CsPrCdSe3 (Cmcm) was studied in r2SCAN+rVV10, where its average net Bader charge per Cs atom equals 0.81 e, its average net Bader charge per Pr atom equals 1.90 e, its average net Bader charge per Cd atom equals 0.65 e and its average net Bader charge per Se atom equals -1.12 e.
Ti5RhIr6 (Immm) was studied in r²SCAN, where its average net Bader charge per Ti atom equals 1.58 e, its average net Bader charge per Rh atom equals -0.36 e and its average net Bader charge per Ir atom equals -1.26 e.